Computed values

crystal	system	theory	E_vac − E_CBM [eV]
ordered W0.5Mo0.5Se2	2D sheet, ε_yy = +2.25%, other strain components zero, y in-plane and ⊥ shortest lattice vector	HSEsol	3.89